DFT results

A carbon dopant on an arsenic site in CuAu-I Ga0.5Al0.5As was studied in DFT-HSE06, where its (0/-1) charge transition level above the VBM equals 0.04 eV and its (0/-1) charge transition level below the CBM equals 1.80 eV.
Within DFT-HSE06, the (10-10) surface of Zn2Ni3O8 (P63mc) (ending in 2 O over Zn2NiO, from the bulk band edges) is found to have a conduction band minimum below the vacuum level of 6.56 eV.
Within r2SCAN+U, the orthorhombic neodymium ferrite(1 0 0) surface (Pnma) (top layer 2 O, then Nd, from the bulk band edges) (remark: 4f levels left out) is found to have a valence band maximum below the vacuum level of 6.14 eV.
The (0001) surface of Ca3Mg2Cu2Sb4 (P-3m1) (ending in Mg over Sb) was studied in r2SCAN+rVV10, where its direction-averaged surface stress (tensile positive) equals 0.1 N/m.